Computed values

compound  space group  system  theory  result
cubic KPN2  Fd-3m  -  HSE  theoretical E_g 3.89 eV
rhombohedral AlGaN2  R3m  +1.6% equibiaxial strain in (0001), other strain components zero  GGA-PBEsol  theoretical smallest direct gap 2.342 eV
Mn2GaBi3  P-4m2  -  HSE  D(E) averaged from about 0.2 eV below to about 0.2 eV above E_F 0.451 states/eV per atom; spin polarization around the Fermi energy -23.38 %; largest local spin magnetic moment μ_spin 4.484 Bohr magnetons
rhombohedral RbK2LaI6  R3  -  GGA-PBEsol  mean atomic volume 49.5 Å^3/atom